{"formula": "Ni2Si", "sg": "Pnma", "case": "dissolved Fe, rich limits set by the pure elements or spontaneous vacancies, ignoring other compounds", "xc": "optB86b-vdW on r2SCAN geometries", "remark": "the same calculation in r2SCAN missed its lab check", "equilibrium activation energy Q for diffusion via Ni vacancies in the Ni-rich limit, measured from its lowest-energy site [eV]": 2.74, "Q (V_Ni mechanism, equilibrium, Si-rich, from the most stable site) [eV]": 1.60}
{"formula": "Ni2Al3", "sg": "P-3m1", "case": "dissolved Os, rich limits set by the pure elements or spontaneous vacancies, ignoring other compounds", "xc": "RPBE on r2SCAN geometries", "remark": "the same calculation in r2SCAN missed its lab check", "equilibrium activation energy Q for diffusion via Ni vacancies in the Ni-rich limit, measured from its lowest-energy site [eV]": 4.63, "Q (V_Ni mechanism, equilibrium, Al-rich, from the most stable site) [eV]": 3.14}